{"formula": "SrSbO2Cl", "sg": "P21/m, #11", "case": "(010)-oriented surface, slab thickness = 6.2 Å", "xc": "r2SCAN+rVV10", "electron affinity [eV]": 1.7}
{"formula": "ordered Ga0.5Al0.5As0.25Sb0.75", "sg": "Cm, #8", "case": "(010)-oriented surface, slab thickness = 10.7 Å", "xc": "r²SCAN", "electron affinity [eV]": 4.2}
{"formula": "RbAuSeS2", "sg": "C2/c, #15", "case": "(100)-oriented surface, slab thickness = 12.1 Å", "xc": "rev-vdW-DF2", "remark": "doubtful: the cells may differ in a second way, such as a distortion that only some of them made, so their differences needn't come from the stated change", "electron affinity [eV]": 3.4}
{"formula": "CuGeAsS", "sg": "R3m, #160", "case": "(11-20)-oriented surface, slab thickness = 9.6 Å", "xc": "r²SCAN", "electron affinity [eV]": 4.7}
{"formula": "Cd3Se2Te", "sg": "Imm2", "case": "(010) surface, 19.8 Å film", "xc": "LDA", "electron affinity [eV]": 4.9}
{"formula": "ordered Sn0.5Ge0.5Te", "sg": "Cm, #8", "case": "(010)-oriented surface, slab thickness = 4.3 Å", "xc": "HSE", "electron affinity [eV]": 3.8}
{"formula": "SrCu2Se2", "sg": "P-3m1, #164", "case": "(11-20)-oriented surface, slab thickness = 8.2 Å", "xc": "r²SCAN", "electron affinity [eV]": 2.5}
{"formula": "MgLuAlO4", "sg": "R3m, #160", "case": "(11-20)-oriented surface, slab thickness = 6.7 Å", "xc": "r²SCAN", "electron affinity [eV]": 1.8}
{"formula": "CsNa2CuS2", "sg": "I4/mmm, #139", "case": "(100)-oriented surface, slab thickness = 4.9 Å", "xc": "r²SCAN", "electron affinity [eV]": 1.4}
{"formula": "ordered InP0.5As0.5", "sg": "Cm, #8", "case": "(010)-oriented surface, slab thickness = 6.3 Å", "xc": "LDA", "electron affinity [eV]": 4.7}
{"formula": "ordered Mg0.5Zn0.5S", "sg": "Pmc21, #26", "case": "(010)-oriented surface, slab thickness = 13.5 Å", "xc": "mBEEF", "electron affinity [eV]": 3.1}
{"formula": "Cd2OS", "sg": "Cm, #8", "case": "(010)-oriented surface, slab thickness = 5.8 Å", "xc": "r²SCAN", "electron affinity [eV]": 4.3}